Calculated properties

At the r2SCAN meta-GGA level, ordered LaSn0.25Ge0.75 (space group Cm) ((010)-plane biaxial strain: -3%) (remark: without LO-TO splitting) shows a highest zone-center phonon of 173 cm-1.
According to GGA-PBEsol, Ba3SrAu4Sn2 (space group C2) has a longitudinal speed of sound in a polycrystal of 2.945 km/s, a transverse speed of sound in a polycrystal of 1.520 km/s and an elastic Debye temperature of 165.9 K.
According to revTPSS, In3Sn2PbSb3 (space group R3) has a density of states within about 0.4 eV of the Fermi level of 0.394 states/eV per atom.
According to HSE06+D3(BJ), ZrPt2S5Se (space group P3m1) has a formation energy of -0.96 eV/atom.
According to PET-OMat-S (machine-learned potential), ordered Sn0.2Ge0.8 (space group Imma) (biaxially strained by +2.4% in the (100) plane, cell otherwise fixed) (remark: without LO-TO splitting) has a highest zone-center phonon of 249 cm-1.
At the r2SCAN+rVV10 level, SrCdOSe (space group P63mc) shows a volume of 22.7 Å³/atom.
According to GGA-PBEsol, calcite-type MgCO3 ((0001)-plane biaxial strain: -1.5%) has an electron effective mass of 1.18 m_e.
According to MACE-MPA-0 (machine-learned potential), Y2LuFeO (space group P4/mmm) (under 15 GPa pressure) has a lowest optical phonon at the zone centre (negative if imaginary) of 50.10 cm⁻¹.
At the r2SCAN meta-GGA level, Rb2LiBi (space group Cmcm) shows a volume of 41.6 Å³/atom.
At the HISS level, GdSc5TeO12 (space group P1) shows a magnetic moment of 0.37 μB/atom.
According to HSE06 hybrid DFT, BeCd3Te4 (space group I-42m) has a volume of 31.5 Å³/atom.
According to r2SCAN+rVV10, InAl2P3 (space group Imm2) (at 1 GPa) has a calculated band gap of 1.78 eV.
According to mTASK, CsLi2P (space group Pmmn) has an electron effective mass of 0.44 m_e.
According to MS2, HfNbSi2C4 (space group P3m1) (-2.25% biaxial strain in the (0001) plane, other dimensions held) has a density of states within about 0.2 eV of the Fermi level of 0.378 states/eV per atom.
According to mBEEF, LiAuH2 (space group R-3m) (-3% [0001] uniaxial strain) has a volume of 10.5 Å³/atom.
According to GGA-PBEsol, AgAlSiS4 (space group I-4) ((001)-plane biaxial strain: +1%) (remark: without LO-TO splitting) has a highest zone-center phonon of 518 cm-1.
According to EAM (force field), NiPd3Ag (space group C2/c) has a transverse speed of sound in a polycrystal of 2.009 km/s and an elastic Debye temperature of 276.3 K.
According to vdW-DF2, NaAlP2Se6 (space group C2) has a calculated band gap of 1.40 eV.
According to HSE06 hybrid DFT, KAlO2 (space group P63/mmc) has a calculated band gap of 6.33 eV.
At the PBEsol+SOC level, MgNiO2 (space group Pmmm) shows a magnetic moment of 0.00 μB/atom.
At the r2SCAN meta-GGA level, NbMo5 (space group P2/m) shows a calculated band gap of 0.00 eV.
According to r2SCAN meta-GGA, RbSe3Br (space group R3m) has a volume of 36.6 Å³/atom.
According to WC, TlVF6 (space group R-3m) has an electron effective mass of 3.40 m_e.
At the GGA-PBEsol level, Ba2STe (space group P4/mmm) (remark: without LO-TO splitting) shows a highest zone-center phonon of 135 cm-1.
According to GGA-PBEsol, Cu2Co2PtNi (space group P4/mmm) (remark: without LO-TO splitting) has a highest zone-center phonon of 280 cm-1.
According to MS1, Y4GaSi3 (space group Cm) has a volume of 22.3 Å³/atom.
According to SevenNet-0 (machine-learned potential), BeHgCdS3 (space group Imm2) (remark: without LO-TO splitting) has a highest zone-center phonon of 509 cm-1.
According to rVV10, HfSnS2Te2 (space group P3m1) (+2% [11-20] uniaxial strain) has a lowest optical phonon at the zone centre (negative if imaginary) of 13.12 cm⁻¹.
At the optB86b-vdW level, Re2GaC (space group R3m) shows a formation energy of 0.33 eV/atom.
According to r2SCAN meta-GGA, CoSnCl5F (space group P1) (under 2 GPa pressure) has a lowest optical phonon at the zone centre (negative if imaginary) of 91.12 cm⁻¹.
At the GGA-PBEsol level, Mg3AgZn2 (space group P4/mmm) shows a formation energy of -0.12 eV/atom.
According to WC, RbTlSe (space group R3m) (with the lattice vectors of RbTlS) has a calculated band gap of 1.33 eV.